Computed values

Compound & Theory & Remark & Log10 of the backward rate constant in s⁻¹ (300 °C, per site at unit coverages) & Log10 of the reaction probability per collision from the gas (300 °C) \\
\hline
SiH(CH₃)₃(ads) → SiH(CH₃)₂(ads) + CH₃(ads) on Mo(110) & harmonic transition-state theory on RPBE//rev-vdW-DF2 & it probably has a faster way to split & -9.2 & -18.5 \\